DFT results

When V2S3Se [P3m1] (on the lattice of Hf2S3Se) is calculated with PBE+D3(BJ) (remark: doubtful), the N(E) within ~0.2 eV of E_F is 0.424 states/eV per atom and the spin polarization ratio near the Fermi energy is 44.98 %.
We ran PBEsol on BaMnPAs [I4/mmm] (at a pressure of 0.5 GPa) (remark: doubtful) and found that its N(E) within ~0.2 eV of E_F is 0.438 states/eV per atom.
We ran LDA on Hf4CdSnC2 [P-6m2] and found that its N(E) within ~0.2 eV of E_F is 0.363 states/eV per atom.
When R8 germanium is calculated with PBE, the N(E) within ~0.2 eV of E_F is 0.141 states/eV per atom.
When Zn4ZrP2As2 [P4/mmm] ((001) biaxial strain, ε = +1%) is calculated with PBEsol, the N(E) within ~0.2 eV of E_F is 0.170 states/eV per atom, the strain energy is 1.688 meV/atom and the half-trace of the in-plane stress tensor (compression negative) is 1.546 GPa.
We ran r2SCAN on TaTiC2 [P4/mmm] and found that its N(E) within ~0.2 eV of E_F is 0.276 states/eV per atom and its ⟨v_F⟩ is 7.494 10⁵ m/s.
We ran PBEsol on PbGe [I-4m2] and found that its N(E) within ~0.2 eV of E_F is 0.494 states/eV per atom and its ⟨v_F⟩ is 11.90 10⁵ m/s.
We ran PBE on Ag3AuCu2Sn2 [Amm2] (-1.5% biaxial strain in the (001) plane) and found that its N(E) within ~0.2 eV of E_F is 0.262 states/eV per atom and its half-trace of the in-plane stress tensor (compression negative) is -1.086 GPa.
When Ni3Sn [Fm-3m] is calculated with LDA, the N(E) within ~0.2 eV of E_F is 0.638 states/eV per atom and the ⟨v_F⟩ is 5.083 10⁵ m/s.
When RuNiCu [P3m1] is calculated with r2SCAN, the N(E) within ~0.2 eV of E_F is 1.114 states/eV per atom and the ⟨v_F⟩ is 3.143 10⁵ m/s.
We ran vdW-DF-cx on HfZr3WC5 [R3m] (+3% uniaxial strain along [11-20]) and found that its N(E) within ~0.2 eV of E_F is 0.231 states/eV per atom.
When CdMnSeTe [P3m1] is calculated with PBE (remark: doubtful: the average over energy may be far from the value at the Fermi level itself, and can even change the other way), the N(E) within ~0.2 eV of E_F is 0.053 states/eV per atom and the spin polarization ratio near the Fermi energy is -19.01 %.